Simulation summary

Task: estimate the Stillinger-Weber (force field) result for Cd$_{5}$S$_{2}$Se$_{2}$Te [No. 119] ((100) biaxial strain, ε$_{∥}$ = +1.5%, ε$_{⊥}$ = 0).
Answer: energy relative to the unstrained structure 4.850 meV atom⁻¹ and avg. in-plane stress (+ = tension) 1.825 GPa

Task: estimate the PBEsol result for RuCoAl$_{2}$ [No. 139] (+1% strain applied along the [100] axis).
Answer: energy relative to the unstrained structure 1.118 meV atom⁻¹ and uniaxial stress (tension positive) 3.063 GPa

Task: estimate the EAM (force field) result for TiWCo$_{4}$ [No. 216] (-3% [110] uniaxial strain, lateral dimensions fixed).
Answer: energy relative to the unstrained structure 11.84 meV atom⁻¹ and uniaxial stress (tension positive) -10.14 GPa

Task: estimate the WC result for a sheet of HfNbSe4 (+0.5% uniaxial strain in its plane, at right angles to a shortest lattice vector).
Answer: energy relative to the unstrained structure 0.217 meV atom⁻¹ and 2D uniaxial stress σ (positive in tension) 0.369 N/m

Task: estimate the r²SCAN+D3(BJ)-ATM result for In$_{5}$PAs$_{4}$ [No. 82] ((001) biaxial strain, ε$_{∥}$ = +2%, ε$_{⊥}$ = 0).
Answer: energy relative to the unstrained structure 8.965 meV atom⁻¹ and avg. in-plane stress (+ = tension) 2.490 GPa

Task: estimate the PBEsol result for Al$_{2}$Ga$_{2}$SiO$_{8}$ [No. 12] (+1.6% strain applied along the [100] axis).
Answer: energy relative to the unstrained structure 1.127 meV atom⁻¹ and uniaxial stress (tension positive) 2.545 GPa

Q: What does PBEsol give for GeSi$_{3}$O$_{8}$ [No. 5] (-2% strain applied along the [001] axis)?
A: The energy relative to the unstrained structure is 1.152 meV atom⁻¹ and the uniaxial stress (tension positive) is -0.805 GPa.

Q: What does r2SCAN give for AlGa$_{2}$SbAs$_{2}$ [No. 156] (biaxially strained by +3% in the (10$\bar{1}$0) plane) (remark: doubtful: it includes the strain energy of another functional's geometry)?
A: The energy relative to the unstrained structure is 16.37 meV atom⁻¹.